formula, functional, remark, valence offset (film less substrate) [eV], conduction offset (film less substrate) [eV]
"InAs(110) (F-43m)/InGaAs2(112) (P-4m2) [zincblende (110)] stack, fit 2", r²SCAN+rVV10, not checked against measurements, -0.06, -0.26